DFT results

Compound; Space group; Functional; Result; lab value
triclinic C18H12BrN5O; P-1; r2SCAN+rVV10 shifted to the HSE06 gap; "static index of refraction (electronic only) 1.82; high-frequency dielectric constant ε∞ 3.31; real part of the complex refractive index at 589 nm 1.87; optical birefringence (λ → ∞) 0.129; birefringence at a wavelength of 589 nm 0.149; νd 20"; -
triclinic Cs(C2HO4)(C2H2O4)·2H2O; P-1; r2SCAN+rVV10 shifted to the HSE06 gap; "static index of refraction (electronic only) 1.57; high-frequency dielectric constant ε∞ 2.48; real part of the complex refractive index at 589 nm 1.59; optical birefringence (λ → ∞) 0.158; birefringence at a wavelength of 589 nm 0.167; νd 56"; -
rhombohedral lithium dysprosium thulium sulfide Li4DyTm3S8; R-3m; r2SCAN shifted to the HSE06 gap; "static index of refraction (electronic only) 2.32; high-frequency dielectric constant ε∞ 5.38; real part of the complex refractive index at 589 nm 2.43; optical birefringence (λ → ∞) 0.095; birefringence at a wavelength of 589 nm 0.117; νd 16"; -
triclinic C11H14N4O9Zn; P-1; r2SCAN+rVV10 shifted to the HSE06 gap; "static index of refraction (electronic only) 1.69; high-frequency dielectric constant ε∞ 2.85; real part of the complex refractive index at 589 nm 1.72; optical birefringence (λ → ∞) 0.274; birefringence at a wavelength of 589 nm 0.303; νd 27"; -
triclinic NiFe3V2(PO4)6; P1; r2SCAN+U shifted to the HSE06 gap; "static index of refraction (electronic only) 1.95; high-frequency dielectric constant ε∞ 3.81; real part of the complex refractive index at 589 nm 2.06; optical birefringence (λ → ∞) 0.063; birefringence at a wavelength of 589 nm 0.217; photon energy at which the direct absorption coefficient reaches 1 μm⁻¹ 1.86 eV"; -
C7H5NO5Sr; P-1; r2SCAN+rVV10 shifted to the HSE06 gap; "static index of refraction (electronic only) 1.78; high-frequency dielectric constant ε∞ 3.18; real part of the complex refractive index at 589 nm 1.83; optical birefringence (λ → ∞) 0.373; birefringence at a wavelength of 589 nm 0.420; νd 24"; -
monoclinic L-histidine (C6H9N3O2); -; r2SCAN+rVV10 shifted to the HSE06 gap; "static index of refraction (electronic only) 1.68; high-frequency dielectric constant ε∞ 2.81; real part of the complex refractive index at 589 nm 1.70; optical birefringence (λ → ∞) 0.181; birefringence at a wavelength of 589 nm 0.194; νd 42"; -
orthorhombic yttrium sulfide Y2S3; Pnma; r2SCAN shifted to the HSE06 gap; "static index of refraction (electronic only) 2.63; high-frequency dielectric constant ε∞ 6.92; real part of the complex refractive index at 589 nm 2.91; optical birefringence (λ → ∞) 0.064; birefringence at a wavelength of 589 nm 0.132; photon energy at which the direct absorption coefficient reaches 1 μm⁻¹ 2.14 eV"; Y2S3 (P21/m): refractive index 2.61 (at 589 nm)